{"formula": "adsorbed RuO4 on the Si0.5Ge0.5(100)-2×1 surface with singly H-terminated dimers (one H per dimer atom)", "case": "coverage 0.82 per nm², reacted: split into RuO3 (on Ge and Si) and O (on Si), 1 Ru-O bond opened", "xc": "rev-vdW-DF2//r2SCAN+rVV10", "remark": "not checked against measurements; one random arrangement of the alloy; other products may be lower", "adsorption energy of the reacted state relative to the gas-phase molecule (negative if exothermic) [eV]": -4.09}
{"formula": "HBr adsorbed on bare β-Si3N4(0001)", "case": "coverage 0.67 per nm², reacted: split into Br (on Si) and H (on N), 1 Br-H bond opened", "xc": "HSE06-D3//r2SCAN+rVV10", "remark": "not checked against measurements; the surface is metastable, as it has a lower form; other products may be lower", "adsorption energy of the reacted state relative to the gas-phase molecule (negative if exothermic) [eV]": -3.68}
{"formula": "SOCl2 on Si(100)-(2×1) with each dimer atom capped by a single H", "case": "coverage 0.85 per nm², reacted: split into SOCl (on Si) and Cl (on Si), 1 S-Cl bond opened", "xc": "rev-vdW-DF2//r2SCAN+rVV10", "remark": "not checked against measurements; other products may be lower", "adsorption energy of the reacted state relative to the gas-phase molecule (negative if exothermic) [eV]": -1.69}
{"formula": "EtSH adsorbed on hydroxylated bixbyite In2O3(111), with 3.4 bridging OH per nm²", "case": "coverage 0.56 per nm², reacted: split into C2H5S (on In) and H (on O), 1 S-H bond opened", "xc": "HSE06-D3//r2SCAN+rVV10", "remark": "not checked against measurements; other products may be lower", "adsorption energy of the reacted state relative to the gas-phase molecule (negative if exothermic) [eV]": -1.59}